Calculated properties

Compound & Case & Functional & Remark & Core-level Ru 3d5/2 binding energy (from the Fermi level, calibrated to one measured line) [eV] & Core-level Ru 3d5/2 binding-energy shift (relative to the substrate's own line) [eV] & Initial-state part of the Ru 3d5/2 shift (relative to the substrate's own line) [eV] & Final-state (screening) part of the Ru 3d5/2 shift (relative to the substrate's own line) [eV] \\
\hline
Ru(0001)-(2×2) with 0.25 ML of O in hcp sites & surface Ru atom (bonded to 9 Ru, and to W of the adsorbate; 1.3 Å below the adsorbate-free surface's top heavy atom) beside reacted WCl6 (split into Cl4W (on O and Ru) and 2 × Cl (on Ru)), surface coverage 0.99 nm⁻² & r2SCAN ΔSCF on r2SCAN+rVV10 geometries & its lab check passed, but had no case like this; other products may be lower & 279.82 & -0.17 & -0.21 & 0.04 \\